| crystal | system | theory | remark | result |
|---|---|---|---|---|
| NH3-assisted H2O2 oxidation of the Si-Si bond of the Si model cluster Si(OH)3-SiH3 in aqueous solution | 3 more explicit waters, c(etchant) = 1 mol/L, etchant preassembled, oxidation in multiple steps | ωB97M-V/SMD//B3LYP-D4 | this method missed its lab check | Gibbs energy barrier at 25 °C (largest rise from the reactants or any minimum reached first) 55.9 kJ/mol; log10 of the Eyring rate per bond in s⁻¹ (25 °C, 1 mol/L of preassociated etchant) 3.0 |
| OH⁻-induced splitting of the Si–N bond of the water-solvated silicon nitride cluster Si(NH2)2(OH)-NHSiH3 | no further explicit waters, etchant at 1 mol/L, associative path | PBE0-D3(BJ)/SMD//B3LYP-D4 | this method missed its lab check; with so few waters the separated reactants lie too high, so the etchant seems too reactive; ωB97M-V's Si-N barriers are far below those from measured etch rates | Gibbs energy barrier at 25 °C (largest rise from the reactants or any minimum reached first) 73.3 kJ/mol; log10 of the Eyring rate per bond in s⁻¹ (25 °C, 1 mol/L of etchant) -0.1 |
| aqueous-phase scission of the germanium–silicon bond in Ge(SiH3)2F-SiH3 (a molecular model for SiGe) by the F⁻ ion | explicit solvation by 3 extra waters, 1 molar etchant, direct channel, not via an adduct | PBE0-D3(BJ)/SMD//B3LYP-D4 | this method missed its lab check; ωB97M-V's barriers for Ge and SiGe are far above those from measured etch rates | Gibbs energy barrier at 25 °C (largest rise from the reactants or any minimum reached first) 151.8 kJ/mol; log10 of the Eyring rate per bond in s⁻¹ (25 °C, 1 mol/L of etchant) -13.8 |
| SiH(GeH3)2-SiH3/F⁻ etch reaction (SiGe cluster model, Si-Si bond breaking, aqueous) | microsolvated by 3 extra waters, 1 mol/L etchant, associative route | ωB97M-V/SMD//B3LYP-D4 | this method missed its lab check | Gibbs energy barrier at 25 °C (largest rise from the reactants or any minimum reached first) 111.6 kJ/mol; log10 of the Eyring rate per bond in s⁻¹ (25 °C, 1 mol/L of etchant) -6.8; log10 of the second-order Eyring rate constant per bond in L mol⁻¹ s⁻¹ (25 °C, dilute limit) -6.8 |
| H2F3⁻-induced splitting of the Si–N bond of the water-solvated silicon nitride cluster Si(NH2)3-N(SiH3)2 | microsolvated by 3 extra waters, 1 mol/L etchant, associative route | PBE0-D3(BJ)/SMD//B3LYP-D4 | this method missed its lab check; probably overstates the barrier, as another protonated group would leave first; ωB97M-V's Si-N barriers are far below those from measured etch rates | Gibbs energy barrier at 25 °C (largest rise from the reactants or any minimum reached first, even off the path) 78.4 kJ/mol; log10 of the Eyring rate per bond in s⁻¹ (25 °C, 1 mol/L of etchant) -0.9 |
| the aqueous cleavage of the Si-N bond of Si(NHSiH3)3-NH2 (a cluster model of silicon nitride) by H2PO4⁻ | 3 further explicit waters, etchant at 1 mol/L, associative path | PBE0-D3(BJ)/SMD//B3LYP-D4 | this method missed its lab check; ωB97M-V's Si-N barriers are far below those from measured etch rates | Gibbs energy barrier at 25 °C (largest rise from the reactants or any minimum reached first) 37.8 kJ/mol; log10 of the Eyring rate per bond in s⁻¹ (25 °C, 1 mol/L of etchant) 6.2 |
| the aqueous cleavage of the Zn-O bond of Zn(OH)(H2O)2-OZn(OH)(H2O)2 (a cluster model of an oxide of In, Ga, Zn or Sn, such as IGZO or ITO) by OH⁻ | 3 further explicit waters, etchant at 1 mol/L, hydrolysis | LC-ωPBE-D3(BJ)/SMD//B3LYP-D4 | this method missed its lab check; the metal has fewer neighbors than in many solids, so may react far more easily than its film; the metal may hold too few waters; ωB97M-V's barriers on metals are below measured ones; forms with a further bridge, which can be much lower, were left out | Gibbs energy barrier at 25 °C (largest rise from the reactants or any minimum reached first) 45.4 kJ/mol; log10 of the Eyring rate per bond in s⁻¹ (25 °C, 1 mol/L of etchant) 4.8 |
| H3O⁺-assisted cleavage of the Si-O bond in the HSQ model cluster SiH(OSiH3)2-OSiH3 by aqueous HF | 3 additional explicit water molecules, 1 M preassociated etchant, associative pathway | r²SCAN-D4/SMD//B3LYP-D4 | this method missed its lab check | Gibbs energy barrier at 25 °C (largest rise from the reactants or any minimum reached first) 74.7 kJ/mol; log10 of the Eyring rate per bond in s⁻¹ (25 °C, 1 mol/L of preassociated etchant) -0.3 |